Calculated properties

Calculations on the gas-phase proton-transfer reaction Nb(NH$_2$)F$_4$ + NH$_3$ → Nb(NH$_2$)$_2$F$_3$ + HF with transition-state theory with Eckart tunneling on ωB97M-V//ωB97X-D3(BJ) (remark: this method missed its lab check on rates) yield a log10 of the per-collision reaction probability at 100 °C in the high-pressure limit of -12.3, a log10 of the per-collision reaction probability at 200 °C in the high-pressure limit of -10.6, a log10 of the per-collision reaction probability at 300 °C in the high-pressure limit of -9.4 and a log10 of the per-collision reaction probability at 400 °C in the high-pressure limit of -8.6.

With LAK on r²SCAN geometries, we obtain for a Ga atom (neighbours O at 1.84, 1.85, 1.85 and 1.89 Å; nearest metal Zn at 3.19 Å; 4.93 Å from the defect) at an O vacancy holding one H (charge 0; as H on metal; the missing O was bonded to 1 Ga and 3 Zn; nearest metals Zn at 1.8 Å, Zn at 1.9 Å, Ga at 1.9 Å, Ga at 2.9 Å and Zn at 3.0 Å) in a-GaZnO (Ga:Zn = 1:1) (remark: a learned potential made the glass; it may ionize in a larger cell; this form is never the stable one in HSE06) a s-orbital spin population in the atom's PAW sphere of 0.008 electrons, a p-orbital spin population in the atom's PAW sphere of 0.004 electrons and a d component of the site-projected spin magnetisation (PAW sphere) of 0.001 electrons.

Calculations on the reaction O-WCl4* + H2 → O-WHCl3* + HCl (co-reactant's ligand exchange; following O-H* + WCl5 → O-WCl4* + HCl; the grafted W is bonded to one O and one OH of the surface) on α-cristobalite SiO$_2$(101) terminated by 4.9 non-geminal single silanol groups per nm² (A = 1.63 nm² per surface cell) with r²SCAN+rVV10 yield a ZPE shift of the forward reaction barrier, from the adsorbed state of 0.01 eV, a ΔZPE of the transition state relative to the separated reactants of 0.07 eV, a zero-point energy correction to the adsorption energy before reaction of 0.07 eV and a zero-point correction to ΔE$_{rxn}$, from the separated reactants to the separated products of 0.05 eV.

Calculations on the ligand transfer F* + GaCl3 → Cl* + GaFCl2, which hands Cl to a top In atom (originally bonded to 3 O and 3 F) on fluorinated bixbyite In$_2$O$_3$(111), F areal density 3.4 × 10¹⁴ cm⁻² (surface area of 1.78 nm² per cell) with transition-state theory on HSE06-D3(BJ)//r²SCAN+rVV10 (remark: r2SCAN+rVV10 missed its lab check on barriers; a higher saddle may lie on the way; the products lie above the transition state; the reagent may bind far more strongly at the surface's O) yield a base-10 logarithm of the forward rate constant in s⁻¹ at 150 °C, with the adsorbed state as the initial state of -2.6, a base-10 logarithm of the forward rate constant in s⁻¹ at 250 °C, with the adsorbed state as the initial state of 0.2 and a base-10 logarithm of the forward rate constant in s⁻¹ at 350 °C, with the adsorbed state as the initial state of 2.1.

With B2GP-PLYP-D3(BJ)//ωB97X-D3(BJ), we obtain for the gas-phase dissociative electron attachment e⁻ + Co(CO)2(NO)(NMe3) → Co(CO)2(NO)⁻ + NMe3 (remark: not checked against measurements) an E$_{th}$ (thermochemical, 0 K) of -0.42 eV.

Calculations on an O atom (bonded to H and O, and to W of the surface) of intact adsorbed H2O2 on adsorbate-free W(110) (at a coverage of 0.88/nm²) with PBEsol ΔSCF on r²SCAN+rVV10 geometries (remark: not checked against measurements; at best metastable, as a reacted form is lower) yield an O 1s core-level shift relative to O bonded to H and O in gas-phase H$_2$O$_2$ (adsorbate-free surface's work function added) of -2.93 eV.

Calculations on an ordered monolayer of the carboxylic acid C13H26O2 (R-COOH → RCOO* + H*, R = dodecyl, H* on a surface anion) on bare monoclinic ZrO2(001) (3.73 molecules per nm², 1 per cell) with optB88-vdW on rev-vdW-DF2 geometries (remark: this kind of calculation missed its lab check; such changes were mostly too negative; the surface may rebuild to a lower form; includes a rearrangement of the surface) yield a coating-induced work function change Δφ from the vacuum level shift under flat-band conditions of -1.49 eV.

With HSE06 ΔSCF on r²SCAN geometries, we obtain for an O atom (neighbours Zn at 1.91 Å (which has 4 O), In at 2.11 Å (5 O), In at 2.14 Å (5 O); 2.6 Å from the defect) at an O vacancy holding two H (charge 0; as two H on metals; the missing O was bonded to 4 Zn; nearest metals Zn at 1.7 Å, Zn at 2.0 Å, Zn at 2.1 Å, Zn at 2.6 Å and In at 3.1 Å) in a-InZnO (In:Zn = 1:5) (remark: not checked against measurements; a learned potential made the glass) an E$_B$(O 1s) − ⟨E$_B$(O 1s, defect-free film)⟩ of 0.18 eV.

With r2SCAN meta-GGA, we obtain for substitutional Pt on the Ta site in amorphous Ta$_{50}$C$_{25}$N$_{25}$ (average over sites) (remark: not checked against measurements; a learned potential made the glass; some hops end in hardly any well; some hops differ from the host atom's; sites were chosen for an easy hop of the host's atom) a Q − Q$_{self}$ for the vacancy hop, with Ta as the self-diffusing atom (barrier difference less binding) of -0.49 eV.

Calculations on the gas-phase ligand exchange SiBr4 + TiCl4 → SiBr3Cl + TiBrCl3 with ωB97M-V//ωB97X-D3(BJ) (remark: not checked against measurements) yield a ΔH$_{rxn}$ at 298 K of -5.2 kJ mol⁻¹, a reaction free energy ΔG at 100 °C and 1 bar of -13.8 kJ mol⁻¹, a reaction free energy ΔG at 200 °C and 1 bar of -16.1 kJ mol⁻¹, a reaction free energy ΔG at 300 °C and 1 bar of -18.5 kJ mol⁻¹ and a reaction free energy ΔG at 400 °C and 1 bar of -20.8 kJ mol⁻¹.

Calculations on the reaction Si3H8* + Cl* → SiH3SiH2SiH2* + HCl* on Si-terminated PtSi(011) (axes b < a < c) precovered with 6.3 Cl per nm² (in-plane cell area 1.58 nm²) with rev-vdW-DF2 (remark: this method missed its lab check on clean surfaces' barriers) yield a reverse reaction barrier with respect to separately adsorbed products of 1.32 eV and a difference in gas-referenced transition-state energy between the covered and clean surfaces (covered − clean) of 1.71 eV.

Calculations on an O atom (bonded to 3 In; 2.98 Å from the defect) at an O vacancy holding one H (charge +1; as H on metal; the missing O was bonded to 2 In and 2 Zn; nearest metals Zn at 1.9 Å, In at 2.3 Å, Zn at 2.6 Å, In at 2.7 Å and Zn at 3.1 Å) in a-InZnO (In:Zn = 1:2) with r2SCAN meta-GGA (remark: such values missed their lab check; a learned potential made the glass) yield a ¹⁷O quadrupole coupling constant (C_Q) of 4.58 MHz and a quadrupole asymmetry parameter η of 0.36.

With r²SCAN+rVV10 + transition-state theory with a kT/h prefactor, we obtain for a Si₂Ge≡Ge• centre near the SiO$_2$/relaxed Si$_{0.25}$Ge$_{0.75}$(001) interface (1.4 Å into the Si0.25Ge0.75 from interface 1, total charge 0, reaction: Ge• + NH3 → Ge-NH2 + H) (remark: one path at one site in one model; the released atom ends up bonded, not free; an end point may not be fully relaxed; the products have a lower arrangement; not checked against measurements) a log10(k$_{rev}$/s⁻¹) with zero-point energy correction at 125 °C of 5.2 and a log10(k$_{rev}$/s⁻¹) with zero-point energy correction at 400 °C of 8.6.

With r²SCAN+rVV10//rev-vdW-DF2, we obtain for Al(CH$_3$)$_3$(ads) on (Al,Co)-terminated CoAl(110) with CO(ads) already present at 6.6 nm⁻² (in-plane cell area 0.91 nm²) (remark: the same calculation in rev-vdW-DF2 missed its lab check on clean surfaces; an adsorbed state may be short-lived; the slab's lower magnetic state isn't used) an energy of adsorption (negative = exothermic) of -0.83 eV.

With DD-PBE0 on HSE06 geometries, we obtain for Be on Si's site next to Ti on Si's site in 4H-SiC (space group P63mc) (4H polytype, charge 0, spin 1, on the hexagonal site of Si and the quasi-cubic site of Si, about Cs symmetry, nucleus: Ti with 4 C at 1.99 to 2.06 Å, part of the defect, 4.33 Å from the atom with the most spin) a site spin magnetisation (Voronoi-cell integration) of 0.103 electrons.

Calculations on t-ZrO$_2$:Be (P42/nmc) with 3.12% Be on the cation sublattice and 1.56% charge-compensating V_O on the O sublattice (epitaxially strained to the (111) plane of the polar phase at 0% biaxial strain, in its own lowest-energy orientation, single Zr$_{31}$BeO$_{63}$ SQS) with r²SCAN+rVV10 yield a mean bond length at Zr sites of 2.146 angstrom.

Calculations on Zn on Ti's site in TiTaN2 (space group I41/amd) (an ordered alloy) with r2SCAN meta-GGA yield a net Bader charge of zinc of 1.23 e, a Zn site moment, m(Zn) of 0 Bohr magnetons, a relaxation volume ΔV$_{rel}$ of 1.5 Å^3 and a d$_{min}$(Zn-N) of 2.15 angstrom.

Calculations on the reaction SiH$_4$* → SiH$_3$* + H* on Ru/Si-terminated CsCl-type RuSi(110) precovered with 13.4 O per nm² (in-plane cell area 0.97 nm²) with RPBE//rev-vdW-DF2 (remark: the layer has a lower arrangement that the search missed; the surface itself rearranges; counts from the reactant's rearranged layer; the top may be too high, as its layer is in a higher form than the reactant's; may include a further rebuilding of the surface; DFT didn't follow the whole path; an earlier saddle may be higher; it binds differently on the clean surface) yield a difference in gas-referenced transition-state energy between the covered and clean surfaces (covered − clean) of 1.65 eV.

Calculations on the dissociation of adsorbed H$_2$O$_2$ into adsorbed OOH and H on Ir(111) with 1.9 preadsorbed Cp ligands per nm² (in-plane cell area 1.61 nm²) with r²SCAN+rVV10//rev-vdW-DF2 (remark: not checked against measurements; an adsorbed state may be short-lived; the layer has a lower arrangement that the search missed) yield an energy change of the surface reaction, each species adsorbed on its own of -0.38 eV.

Calculations on upward diffusion of subsurface nitrogen at the Si/Ti-terminated (0001) facet of Ti$_5$Si$_3$ (4.2 N/nm² adlayer (2 per cell), initial state: weakest-bound atom at its most stable site up to 2.15 Å deep, final state: at its most stable surface site, others adsorbed throughout) with BEEF-vdW + harmonic transition-state theory on rescaled rev-vdW-DF2 geometries and vibrations (remark: not checked against measurements; a whole plane shifted sideways, so it may depend on the slab's size; a lower route may have been missed; rough, as the saddle is mainly a motion of other atoms) yield a log₁₀ rate constant (s⁻¹) at 200 °C of -20.4, a log₁₀ rate constant (s⁻¹) at 300 °C of -14.5 and a log₁₀ rate constant (s⁻¹) at 400 °C of -10.4.

Calculations on AlH$_2$I* → AlHI* + H* on Al/Cu-terminated η2-CuAl(001) (axes b < c < a) with RPBE//rev-vdW-DF2 (remark: this method puts whole depositions too far uphill) yield an energy change of the surface reaction, each species adsorbed on its own of 0.26 eV.

With r²SCAN+rVV10, we obtain for a single Ta adatom on 1.5% biaxially tensile-strained Ru(0001) a minimum adatom–Ru distance at the TS of the lowest-barrier hop of 2.31 angstrom, an adatom height at the transition state of the easiest hop, relative to the clean surface's outermost atom of 1.74 angstrom, a Bader charge at the transition state of the lowest-barrier hop of 0.85 e and an absolute Hirshfeld spin moment of the adatom at the saddle point of the easiest hop of 0.00 Bohr magnetons.

With LAK on r²SCAN geometries, we obtain for an O atom (bonded to 4 Zn; 2.64 Å from the defect) at an O vacancy (charge +2; the missing O was bonded to 4 Zn; nearest metals Zn at 1.9 Å, Zn at 2.2 Å, Zn at 2.4 Å, Zn at 2.7 Å and Zn at 2.9 Å) in amorphous oxide with a metal composition of In:Ga:Zn = 1:1:2 (remark: such values missed their lab check; a learned potential made the glass) a ¹⁷O quadrupole coupling constant (C_Q) of -1.83 MHz.

Calculations on the gas-phase proton-transfer reaction Al(CH$_3$)$_2$Cl + CH$_3$CH$_2$OH → Al(CH$_3$CH$_2$O)(CH$_3$)Cl + CH$_4$ with CCSD(T)//ωB97X-D3(BJ) (remark: the same calculation in ωB97M-V missed its lab check on activation energies) yield an activation enthalpy ΔH‡ at 298 K for the singlet pathway from isolated reactants of -23.2 kJ mol⁻¹.